r2SCAN meta-GGA predicts that Hf2PbGeO8 (Cmmm) has a calculated density of 8.786 g cm⁻³, an average distance from each atom to its closest neighbor of 1.989 angstrom, a lattice parameter a of 6.727 angstrom, a b-axis length of 6.747 angstrom, a c-axis length of 6.369 angstrom and a mean distance between the lead site and the 6 closest atoms of 2.166 angstrom.
r2SCAN meta-GGA predicts that Ba2Bi2O2Te3 (C2/m) has a calculated density of 6.634 g cm⁻³, an average distance from each atom to its closest neighbor of 2.569 angstrom, a lattice parameter a of 14.70 angstrom, a b-axis length of 4.404 angstrom, a c-axis length of 10.09 angstrom and a conventional-cell β of 122.0 deg.
r2SCAN meta-GGA gives Tl3RbSi2Se6 (No. 1) a calculated density of 5.468 g cm⁻³, an average distance from each atom to its closest neighbor of 2.571 angstrom, a lattice parameter a of 7.038 angstrom, a b-axis length of 7.182 angstrom, a c-axis length of 8.841 angstrom and an average nearest-neighbor distance around Tl (CN = 8) of 3.532 angstrom.
r2SCAN meta-GGA gives Mg2GeO4 (No. 227) (+2% (001) biaxial strain) a calculated density of 4.283 g cm⁻³, an average distance from each atom to its closest neighbor of 1.865 angstrom, a minimum first-shell coordination distance d_min of Ge of 1.792 angstrom, a maximum first-shell Ge–neighbour separation r_max of 1.792 angstrom and a strain along the (001) plane normal of -1.584 %. When unstrained Mg2GeO4 (spinel, Fd-3m) is measured, the density is 4.389 g/cm³ (single crystal, 298 K).
r2SCAN meta-GGA predicts that PdAu3 (No. 25) has a calculated density of 17.16 g cm⁻³, an average distance from each atom to its closest neighbor of 2.830 angstrom, a lattice parameter a of 2.889 angstrom, a b-axis length of 4.769 angstrom, a c-axis length of 4.898 angstrom and a mean distance between the palladium site and the 12 closest atoms of 2.877 angstrom.
DFT (PBEsol) gives ordered HgS0.8Te0.2 (No. 119) a calculated density of 7.729 g cm⁻³, an average distance from each atom to its closest neighbor of 2.579 angstrom, a lattice parameter a of 4.260 angstrom, a c-axis length of 29.81 angstrom and a mean distance between the mercury site and the 4 closest atoms of 2.602 angstrom.
r2SCAN meta-GGA predicts that La2S2Se (No. 71) has a calculated density of 4.182 g cm⁻³, an average distance from each atom to its closest neighbor of 2.909 angstrom, a lattice parameter a of 4.338 angstrom, a b-axis length of 5.568 angstrom, a c-axis length of 13.84 angstrom and a mean distance between the lanthanum site and the 6 closest atoms of 2.936 angstrom.
r2SCAN meta-GGA gives W2V (No. 12) a calculated density of 15.47 g cm⁻³, an average distance from each atom to its closest neighbor of 2.674 angstrom, a lattice parameter a of 9.314 angstrom, a b-axis length of 4.381 angstrom, a c-axis length of 5.371 angstrom and a conventional-cell β of 124.9 deg.
r2SCAN meta-GGA predicts that cubic CdO2 (No. 205) (-2.4% (110) biaxial strain) has a calculated density of 6.525 g cm⁻³, an average distance from each atom to its closest neighbor of 1.744 angstrom, a minimum first-shell coordination distance d_min of Cd of 2.258 angstrom, a maximum first-shell Cd–neighbour separation r_max of 2.316 angstrom and a strain along the (110) plane normal of 2.877 %.
DFT (PBEsol) predicts that Ga2AlCo9 (No. 71) has a calculated density of 8.749 g cm⁻³, an average distance from each atom to its closest neighbor of 2.417 angstrom, a lattice parameter a of 3.962 angstrom, a b-axis length of 5.616 angstrom, a c-axis length of 11.89 angstrom and an average nearest-neighbor distance around Al (CN = 8) of 2.434 angstrom.
DFT (PBEsol) gives AlRu3Ti4 (No. 123) a calculated density of 7.472 g cm⁻³, an average distance from each atom to its closest neighbor of 2.636 angstrom, a lattice parameter a of 3.069 angstrom, a c-axis length of 12.31 angstrom and a mean distance between the titanium site and the 12 closest atoms of 2.787 angstrom.
r2SCAN meta-GGA gives InCuAuZr (No. 216) a calculated density of 10.77 g cm⁻³, an average distance from each atom to its closest neighbor of 2.859 angstrom, a lattice parameter a of 6.603 angstrom and a mean distance between the gold site and the 8 closest atoms of 2.859 angstrom.
r2SCAN meta-GGA gives Ti2Hf2CN3 (No. 65) a calculated density of 9.661 g cm⁻³, an average distance from each atom to its closest neighbor of 2.181 angstrom, a lattice parameter a of 6.293 angstrom, a b-axis length of 8.813 angstrom, a c-axis length of 3.141 angstrom and a mean distance between the titanium site and the 6 closest atoms of 2.217 angstrom.
r2SCAN meta-GGA gives YIn2Si2 (No. 139) a calculated density of 5.498 g cm⁻³, an average distance from each atom to its closest neighbor of 2.718 angstrom, a lattice parameter a of 4.151 angstrom, a c-axis length of 13.13 angstrom and a mean distance between the indium site and the 8 closest atoms of 2.958 angstrom.
r2SCAN meta-GGA predicts that InTlBi2 (I-42d) has a calculated density of 7.676 g cm⁻³, an average distance from each atom to its closest neighbor of 2.944 angstrom, a lattice parameter a of 6.834 angstrom, a c-axis length of 13.66 angstrom and a mean distance between the thallium site and the 4 closest atoms of 2.987 angstrom.
HSE06 hybrid DFT predicts that Cs2Te (Fm-3m) has a calculated density of 3.630 g cm⁻³, an average distance from each atom to its closest neighbor of 3.881 angstrom, a lattice parameter a of 8.962 angstrom and a mean distance between the tellurium site and the 8 closest atoms of 3.881 angstrom. When Cs2Te (Pnma) is measured, the density is 4.3 g/cm³ (pycnometric).
r2SCAN meta-GGA gives NaLi2P (Fm-3m) a calculated density of 1.877 g cm⁻³, an average distance from each atom to its closest neighbor of 2.691 angstrom, a lattice parameter a of 6.215 angstrom and a mean distance between the sodium site and the 14 closest atoms of 2.870 angstrom.
r2SCAN meta-GGA gives GaAgCuBO4 (No. 82) a calculated density of 6.305 g cm⁻³, an average distance from each atom to its closest neighbor of 1.723 angstrom, a lattice parameter a of 4.769 angstrom, a c-axis length of 7.317 angstrom, an average nearest-neighbor distance around Ag (CN = 4) of 2.358 angstrom and an average nearest-neighbor distance around Cu (CN = 4) of 2.145 angstrom.
r2SCAN meta-GGA gives GaPO4 (F-43m) a calculated density of 2.443 g cm⁻³, an average distance from each atom to its closest neighbor of 1.565 angstrom, a lattice parameter a of 7.651 angstrom and a mean distance between the phosphorus site and the 4 closest atoms of 1.519 angstrom. Experiment gives GaPO4 (P3121) a density of 3570 kg/m³.
r2SCAN meta-GGA predicts that Ga5IrHf (No. 123) has a calculated density of 10.13 g cm⁻³, an average distance from each atom to its closest neighbor of 2.617 angstrom, a lattice parameter a of 4.219 angstrom, a c-axis length of 6.627 angstrom and a mean distance between the hafnium site and the 14 closest atoms of 2.963 angstrom.
r2SCAN meta-GGA predicts that Hg2Cd2BeTe5 (No. 1) has a calculated density of 6.549 g cm⁻³, an average distance from each atom to its closest neighbor of 2.648 angstrom, a lattice parameter a of 6.391 angstrom, a b-axis length of 7.788 angstrom, a c-axis length of 7.794 angstrom and an average nearest-neighbor distance around Cd (CN = 4) of 2.835 angstrom.
DFT (PBEsol) gives AlCr (No. 63) a calculated density of 5.071 g cm⁻³, an average distance from each atom to its closest neighbor of 2.448 angstrom, a lattice parameter a of 2.548 angstrom, a b-axis length of 9.728 angstrom, a c-axis length of 4.173 angstrom and a mean distance between the aluminum site and the 2 closest atoms of 2.483 angstrom.
r2SCAN meta-GGA gives Ag4CuCd (No. 12) a calculated density of 10.01 g cm⁻³, an average distance from each atom to its closest neighbor of 2.840 angstrom, a lattice parameter a of 4.982 angstrom, a b-axis length of 8.649 angstrom, a c-axis length of 4.956 angstrom and a conventional-cell β of 109.3 deg.
r2SCAN meta-GGA predicts that CrVB4 (No. 47) has a calculated density of 5.194 g cm⁻³, an average distance from each atom to its closest neighbor of 1.904 angstrom, an average nearest-neighbor distance around V (CN = 12) of 2.300 angstrom and an average nearest-neighbor distance around Cr (CN = 12) of 2.293 angstrom.
r2SCAN meta-GGA gives GaAgZnTe3 (No. 8) a calculated density of 5.768 g cm⁻³, an average distance from each atom to its closest neighbor of 2.644 angstrom, a lattice parameter a of 14.56 angstrom, a b-axis length of 4.356 angstrom, a c-axis length of 6.299 angstrom and a conventional-cell β of 115.6 deg.
r2SCAN meta-GGA gives Nb2Ca4O9 (No. 176) a calculated density of 3.916 g cm⁻³, an average distance from each atom to its closest neighbor of 2.050 angstrom, a lattice parameter a of 5.654 angstrom, a c-axis length of 15.02 angstrom and a Ca-site bond distance averaged over the first neighbor shell of 2.559 angstrom.
r2SCAN meta-GGA predicts that VLiRbKTe4 (No. 82) has a calculated density of 3.786 g cm⁻³, an average distance from each atom to its closest neighbor of 2.824 angstrom, a lattice parameter a of 8.338 angstrom, a c-axis length of 8.742 angstrom and a mean distance between the rubidium site and the 4 closest atoms of 3.597 angstrom.
r2SCAN meta-GGA gives CuLi3Ni8 (No. 164) a calculated density of 7.056 g cm⁻³, an average distance from each atom to its closest neighbor of 2.424 angstrom, a lattice parameter a of 4.929 angstrom, a c-axis length of 6.194 angstrom, an average nearest-neighbor distance around Cu (CN = 12) of 2.480 angstrom and an average nearest-neighbor distance around Li (CN = 12) of 2.508 angstrom.
HSE06 hybrid DFT gives InBiSe2 (No. 160) a calculated density of 6.621 g cm⁻³, an average distance from each atom to its closest neighbor of 2.963 angstrom, a lattice parameter a of 4.186 angstrom, a c-axis length of 23.89 angstrom and a mean distance between the bismuth site and the 6 closest atoms of 2.961 angstrom.
r2SCAN meta-GGA gives VNb4 (R-3m) a calculated density of 8.194 g cm⁻³, an average distance from each atom to its closest neighbor of 2.796 angstrom, a lattice parameter a of 4.584 angstrom, a c-axis length of 14.12 angstrom and a mean distance between the niobium site and the 8 closest atoms of 2.817 angstrom.
r2SCAN meta-GGA gives Bi2CaS4 (No. 12) a calculated density of 4.865 g cm⁻³, an average distance from each atom to its closest neighbor of 2.700 angstrom, a lattice parameter a of 13.66 angstrom, a b-axis length of 4.033 angstrom, a c-axis length of 7.454 angstrom and a conventional-cell β of 103.0 deg.
HSE06 hybrid DFT predicts that CsK2OI (No. 123) has a calculated density of 3.420 g cm⁻³, an average distance from each atom to its closest neighbor of 2.976 angstrom, a lattice parameter a of 5.414 angstrom, a c-axis length of 5.863 angstrom and a mean distance between the cesium site and the 2 closest atoms of 2.932 angstrom.